Task: estimate the LDA result for Sc-substituted wurtzite GaN (8.33% cation-site substitution) ((0001) film, +3% biaxial strain, Ga44Sc4N48 SQS cell, homogeneous polarization switching via the h-BN-like structure).
Answer: half of the polarisation reversal 2P_s along the c-axis 120.6 μC cm⁻²

Task: estimate the PBEsol ΔSCF on r²SCAN+rVV10 geometries result for a Hf atom (in C11H13Hf; bonded to 11 C, and to Cl of the surface) of reacted HfCp2Me2 (split into C11H13ClHf (with Cl from the slab, with no bond to the surface) and CH3 (on Si)) on Si(100)-(2×1):Cl with Cl–Si–Si–Cl dimers (θ = 0.85 nm⁻²) (remark: not checked against measurements; other products may be lower; less sure for a transition metal in a compound).
Answer: core-level Hf 4f7/2 binding-energy shift (relative to Hf bonded to 12 C in gaseous HfCp2Me2) -0.08 eV

Q: What does PBEsol ΔSCF on r²SCAN+rVV10 geometries give for a C atom (in C6H15O3Ti; bonded to H, O and 2 C; one of 2 alike) of the adsorbed product of the step O-Ti(OiPr)3* + H2O → O-Ti(OH)(OiPr)2* + iPrOH (earlier: Ti(OiPr)4 binds at O-H and loses OiPr as iPrOH) on hydroxyl-covered anatase TiO2(001) with a terminal OH density of 4.7 × 10¹⁴ cm⁻² (θ = 0.78 nm⁻²) (remark: its lab check passed, but had no case like this; the real surface's full reconstruction is left out; the product may have lower forms)?
A: The C 1s binding energy (referenced to the vacuum level of the adsorbate-free surface, calibrated to one measured line) is 291.51 eV.

Task: estimate the HSE06-D3//r²SCAN+rVV10 result for benzaldehyde adsorbed on amorphous SiO2 with 4.1 OH per nm² (coverage 0.69 per nm², reacted: its O on 1 Si, 1 of its C on 1 O, inserted into a surface bond, and in the surface 1 Si-O bond opened) (remark: the same calculation in r2SCAN+rVV10 missed its lab check; one small patch, and a learned potential made the glass; the surface is metastable, as it has a lower form; other products may be lower).
Answer: reactive adsorption energy from the gas (negative if exothermic) -1.49 eV

Q: What does transition-state theory on ωB97M-V//r²SCAN+rVV10 give for the reaction O-H* + HfCp2Me2 → O-Hf(C5H5)Me2* + CpH (HfCp2Me2 = bis(cyclopentadienyl)dimethylhafnium) at a full inhibitor layer of acetylacetone (enol) (bound by Hacac + OH* → C5H7O2* + H2O; 3.3 per nm²), less one molecule per cell, on a-HfO2 (6.7 OH/nm²) (1.19 nm² slab cell, gas phase at 10 Pa) (remark: not checked against measurements; from a constrained structure, not a true saddle; one patch of a glass that a learned potential made; the final products' energy is unknown; with estimated vibrations)?
A: The log10 of the net turnover frequency in s⁻¹ at 150 °C, neglecting competing reactions is -46.5, the log10 of the net turnover frequency in s⁻¹ at 250 °C, neglecting competing reactions is -38.2 and the log10 of the net turnover frequency in s⁻¹ at 350 °C, neglecting competing reactions is -32.4.

Task: estimate the scalar-relativistic r²SCAN result for an isolated neutral H–Kr atom pair (lowest state identified, negative values mean the krypton end is negative).
Answer: dipole moment at a separation of 2 Å 0.84 D, dipole moment at a separation of 2.2 Å 0.61 D, dipole moment at a separation of 2.4 Å 0.41 D and dipole moment at a separation of 2.6 Å 0.26 D

Task: estimate the r2SCAN result for an In atom (bonded to 4 O and 1 H; to 4 O without the defect; 1.90 Å from the defect) at interstitial H (charge -1; as H on metal; nearest metals Zn at 1.7 Å, In at 1.9 Å, Ga at 2.9 Å, Zn at 3.4 Å and Zn at 3.5 Å) in amorphous 1:1:2 indium-gallium-zinc oxide (remark: such values missed their lab check, which had only other elements; a learned potential made the glass; usually not the lowest form at this charge).
Answer: quadrupole coupling constant C_Q of ¹¹⁵In 257 MHz and EFG tensor asymmetry 0.35

Q: What does RPBE//r²SCAN+rVV10 give for the reaction H2O(g) → OH* + H* (dissociative adsorption; OH goes to the In atom and H to the P atom) at the two atoms of one dimer (bare In and bare P) on clean InP(001)-2×4 with mixed dimers (2.77 nm² cell) (remark: not checked against measurements)?
A: The precursor-state adsorption energy before reaction (negative = bound) is -0.21 eV and the reaction energy ΔE, separated reactants → product is -0.15 eV.

Task: estimate the RPBE//rev-vdW-DF2 result for c-[CH(O)CHCHCHCHCH]* + O* → c-[CCHCH(O)CHCHCH]* + OH* on Rh(211) (remark: a lower minimum lies just before the saddle).
Answer: Ea relative to separately adsorbed reactants 1.28 eV

Task: estimate the transition-state theory on optB88-vdW//r²SCAN+rVV10 result for the reaction [C5H7O2]* + HfCp2Cl2 → Cl* + [C5H7O2]Hf(C5H5)2Cl* (HfCp2Cl2 = dichlorobis(cyclopentadienyl)hafnium) at a full inhibitor layer of acetylacetone (enol) (bound by Hacac → C5H7O2* + ½ H2; 2.5 per nm²), less one molecule per cell, on clean (0001) surface of ruthenium (1.57 nm² slab cell, gas phase at 10 Pa) (remark: not checked against measurements; the product can fall back, so it assumes a further step that takes 1 s; with estimated vibrations).
Answer: log10 of the net turnover frequency in s⁻¹ at 150 °C, neglecting competing reactions 1.3, log10 of the net turnover frequency in s⁻¹ at 250 °C, neglecting competing reactions -1.4 and log10 of the net turnover frequency in s⁻¹ at 350 °C, neglecting competing reactions -3.5

Q: What does r²SCAN + Kubo-Greenwood on PBEsol geometries give for Co20Si80 (amorphous) (generated by the melt-quench method, ionic motion neglected) (remark: this method missed its lab check on glasses; such Si-rich glasses come out far too low; not fully relaxed; a learned potential made the glass)?
A: The resistivity at 0 K is 226 μΩ·cm.

Q: What does r²SCAN+rVV10 give for a short-circuited capacitor of tetragonal P42/nmc HfO2(100) with Si-terminated CoSi2(001) electrodes (8 cation planes thick, clamped to the polar phase's lattice, pseudocubic indices, fourfold axis in the plane along the polar phase's long axis, fluorite-type CoSi2 strained to fit the film, abrupt single-domain model, planes counted from an interface, mean of both sides) (remark: not checked against measurements; the electrode is strained by up to 5.6%; the film's middle turned polar)?
A: The mean cation Bader charge q_Bader in cation plane 1 is 2.44 e, the mean cation Bader charge q_Bader in cation plane 2 is 2.66 e, the mean cation Bader charge q_Bader in cation plane 3 is 2.66 e and the mean cation Bader charge q_Bader in cation plane 4 is 2.66 e.

Task: estimate the r²SCAN on r²SCAN+rVV10 geometries result for 2H-WS2 (space group P63/mmc) doped with 2.3×10²¹ cm⁻³ arsenic occupying 6.25% of the sulfur sites (layered bulk, neutral dopants in a periodic supercell, undoped r2SCAN+rVV10 lattice parameters, without SOC) (remark: the same calculation in HSE06 missed its lab check).
Answer: calculated band gap change of the undoped host at the same hole concentration in a jellium background 0.021 eV, optical effective mass of the undoped host with the same number of holes in a jellium background 0.862 m0 and unscreened plasma energy of the pristine host with as many holes and a uniform compensating background charge 1.92 eV

Q: What does ωB97M-V//ωB97X-D3(BJ) give for the gas-phase dissociative ionization e⁻ + nPrCHO → CH3CH2CH2CO + H⁺ + 2 e⁻ (parent molecule: butanal)?
A: The thermochemical onset at 0 K is 17.20 eV.

Task: estimate the r²SCAN on r²SCAN+rVV10 geometries result for an Al atom (in C2H6Al; bonded to 2 C, and to 2 N of the surface) of reacted AlMe3 (split into C2H6Al (on Al and N) and CH3 (on Al)) on bare AlN(10-10) (coverage 1.08 per nm²) (remark: other products may be lower).
Answer: Bader charge on Al in the ground state 2.33 e, atoms-in-molecules (AIM) charge on Al with the core vacancy present and its charge counted 2.38 e and adsorbate Bader electron gain in the core-hole state (overstates charge transfer) 0.42

Q: What does optB88-vdW//rev-vdW-DF2 give for the surface reaction SiH3F_ads → SiH2F_ads + H_ads on single-crystal Mo(110) (remark: the same calculation in rev-vdW-DF2 missed its lab check; it probably has a faster way to split)?
A: The reaction barrier measured from the adsorbed reactant is 0.01 eV and the Ea,app (from the gas-phase reactant) is -2.29 eV.

Task: estimate the transition-state theory on r²SCAN+rVV10 (no better than guessing on published processes) result for the initial uptake of (benzene)(1,3-cyclohexadiene)ruthenium after the inhibitor (dimethylamino)trimethylsilane (100 Pa; a layer with a one-molecule gap in each cell wherever it stays, which leaves SiOCH with none) on Ru(0001) (bare) versus SiOCH, represented by methylated amorphous SiO2 with 2.8 Si–CH3 and 1.4 OH per nm² (precursor pressure of 10 Pa) (remark: this method missed its lab check on sticking probabilities; first steps on ideal surfaces, not a film's selectivity; one patch of a glass that a learned potential made; the limits are for a further step that takes 1 s or no time; the slab may have a lower form; this approach missed its lab check on selectivity; uptake on Ru(0001) may be too high; uptake on SiOCH may be too low).
Answer: lower estimate of log10 of the relative uptake rate, Ru(0001) vs. SiOCH, at T = 150 °C 9.9, lower estimate of log10 of the relative uptake rate, Ru(0001) vs. SiOCH, at T = 250 °C 9.2, lower estimate of log10 of the relative uptake rate, Ru(0001) vs. SiOCH, at T = 350 °C 8.8, log10(uptake rate on Ru(0001) / uptake rate on SiOCH) at 150 °C, upper limit 12.4, log10(uptake rate on Ru(0001) / uptake rate on SiOCH) at 250 °C, upper limit 13.8 and log10(uptake rate on Ru(0001) / uptake rate on SiOCH) at 350 °C, upper limit 14.7

Q: What does RPBE give for adsorbed AsH3 on bare Co(0001) (undissociated, 1.19 molecules/nm²) (remark: at best metastable, as a reacted form is lower in r2SCAN+rVV10)?
A: The shortest adsorbate–surface As–Co distance is 2.37 Å.

Q: What does HSE06-D3(BJ)//r²SCAN+rVV10 give for the reaction Mn(NH3)2* + 2 Cl* → Mn vacancy + MnCl2(NH3)2(g) at a top Mn atom (originally bonded to 5 Cl) on MnCl2(10-14) facet (1.58 nm² supercell) (remark: not checked against measurements)?
A: The energy required for desorption of the etch product is 2.78 eV.

Task: estimate the HSE06 on r²SCAN geometries result for an O atom (neighbours Ga at 1.83 Å (which has 4 O), Zn at 1.97 Å (6 O), In at 2.08 Å (4 O); 3.33 Å from the defect) at an O vacancy (charge +1; the missing O was bonded to 1 In, 1 Ga and 1 Zn; nearest metals In at 2.0 Å, Ga at 2.1 Å, Zn at 2.2 Å, Ga at 3.3 Å and Ga at 3.7 Å) in amorphous 1:4:1 indium-gallium-zinc oxide (remark: not checked against measurements; a learned potential made the glass; this form is never the stable one in HSE06).
Answer: one-third of the trace of the ¹⁷O hyperfine tensor -46.0 MHz, smallest-magnitude principal value of the ¹⁷O hyperfine tensor -36.5 MHz, ¹⁷O hyperfine principal value (intermediate in magnitude) -36.9 MHz and ¹⁷O hyperfine tensor eigenvalue of greatest magnitude -64.6 MHz

Task: estimate the ωB97M-V//ωB97X-D3(BJ) result for the unimolecular decomposition SF5Br⁻ → Br + SF5⁻ in vacuum (remark: not checked against measurements).
Answer: dissociation energy at 0 K 0.67 eV

Task: estimate the rev-vdW-DF2 result for CH on Al/Rh-terminated RhAl(110).
Answer: shortest C-Al distance (adsorbate C, surface Al) 1.96 Å, shortest C-Rh distance (adsorbate C, surface Rh) 2.31 Å and intra-adsorbate C–H bond length 1.10 Å

Q: What does HSE06 ΔSCF on r²SCAN+rVV10 geometries give for an N atom (in C3H8N; bonded to 2 C, and to Zr of the surface) of the adsorbed product of the step Hf(NEtMe)4 → Hf(NEtMe)3* + NEtMe* on bare (-111) surface of monoclinic ZrO2 (θ = 0.75 nm⁻²) (remark: its lab check passed, but had no case like this; the product may have lower forms)?
A: The N 1s binding energy (referenced to the vacuum level of the adsorbate-free surface, calibrated to one measured line) is 401.91 eV.

Q: What does LAK + Boltzmann transport with a constant relaxation time give for Lu5Sn3 (P6_3/mcm) (geometry optimized at the r²SCAN level) (remark: the same calculation in r2SCAN missed its lab check on Hall coefficients for a constant mean free path; may not be converged)?
A: The ordinary Hall coefficient R0 at 295 K in a weak field parallel to a (negative for electron-like carriers) is -19.8 ×10⁻¹⁰ m³/C, the RH (ordinary, B → 0, B ∥ c, T = 295 K, negative if electron-like) is -10.4 ×10⁻¹⁰ m³/C and the orientation-averaged normal Hall coefficient at 295 K (low field, negative for n-type conduction) is -16.7 ×10⁻¹⁰ m³/C.

Task: estimate the r²SCAN (VASP) result for body-centered tetragonal In (remark: not checked against measurements).
Answer: ρ₀λ product along a (constant mean free path approximation) 7.61 ×10⁻¹⁶ Ω m², resistivity–mean free path product for transport along c, constant-λ approximation 7.13 ×10⁻¹⁶ Ω m² and product of bulk resistivity and electron mean free path, averaged over current directions, with constant mean free path 7.45 ×10⁻¹⁶ Ω m²

Task: estimate the r2SCAN result for monoclinic (P21/c) ZrO2 with Sr on 3.12% of the cation sites and compensating vacancies on 1.56% of the O sites (clamped to the polar phase's (111) plane at +3% biaxial strain, in its own lowest orientation, one quasi-random Zr31SrO63 cell) (remark: not checked against measurements).
Answer: one third of the trace of the static dielectric tensor at fixed strain 21.9, out-of-plane static dielectric constant (constant strain, long axis ~55° and twofold axis ~55° from the film normal, normal inside the obtuse angle) 22.4, direction-averaged optical permittivity 4.91, smallest principal value of εr^S (static) 18.0, intermediate principal value of the clamped static dielectric tensor 23.0 and highest principal static relative permittivity at constant strain 24.7

Task: estimate the r2SCAN result for B trapped at a vacancy of C in TaC (Fm-3m) (vacancy creation plus B insertion beside 6 Ta, B2H6 dissociating to supply B and give off H2, removed C at the pure element's chemical potential) (remark: not checked against measurements).
Answer: solution energy E_sol excluding zero-point energy 0.09 eV and ZPE-corrected solution energy -0.23 eV

Q: What does ωB97M-V//ωB97X-D3(BJ) give for gaseous RuMeF (name: fluoro(methyl)ruthenium) (remark: not checked against measurements)?
A: The vertical ionization energy is 9.25 eV, the adiabatic ionisation energy is 8.41 eV and the EA_vert is 1.73 eV.

Q: What does r²SCAN+rVV10//rev-vdW-DF2 give for SiH2Br2 adsorbed on Mo/Si-terminated tetragonal MoSi2(110) (remark: the same calculation in rev-vdW-DF2 missed its lab check; a pose with a barely broken bond is lower; some starts fell apart, so it may be short-lived)?
A: The ΔE_ads (negative for stable adsorption) is -2.06 eV and the E_f [HBr(g)/SiH4(g)/H2(g) reference] is -3.66 eV.

Q: What does HSE06 on r²SCAN+rVV10 geometries give for polar orthorhombic (Pca21) ZrO2 with Al on 6.25% of the cation sites and compensating vacancies on 1.56% of the O sites (clamped to the polar phase's (001) plane at -3% biaxial strain, in its own lowest orientation, one quasi-random Zr30Al2O63 cell) (remark: not checked against measurements)?
A: The calculated band gap (counting any defect levels) is 5.1 eV.

Task: estimate the scalar-relativistic PBE0 result for an isolated neutral F–La atom pair (state: lowest found, energy reference: free atoms) (remark: not checked against measurements).
Answer: energy relative to the separated atoms at R = 0.2 Å 9010.0 eV, energy relative to the separated atoms at R = 0.25 Å 5533.6 eV, energy relative to the separated atoms at R = 0.3 Å 3659.6 eV, energy relative to the separated atoms at R = 0.4 Å 1798.0 eV, energy relative to the separated atoms at R = 0.45 Å 1292.4 eV and energy relative to the separated atoms at R = 0.5 Å 948.7 eV

Task: estimate the PBEsol result for O at the [-111] Σ13 (431) symmetric tilt grain boundary in fcc Cu (solute concentration at the boundary of 1 atom/0.98 nm²) (remark: the same calculation in r2SCAN missed its lab check).
Answer: segregation energy at the most stable site, relative to an interstitial site in bulk Cu (negative = favorable segregation) -1.24 eV